Computed values

DFT (r2SCAN) predicts that PdSn on GaN (0001) has a specific interface energy γ_i of 1.76 J m-2.
DFT (r2SCAN) gives Ir on Ge (100) a specific interface energy γ_i of 0.18 J m-2.
DFT (r2SCAN) gives Ag₃Sn on AlGaN₂ (0001) a specific interface energy γ_i of 1.34 J m-2.
DFT (r2SCAN) gives LaSn₃ on Ge (110) a specific interface energy γ_i of 0.36 J m-2.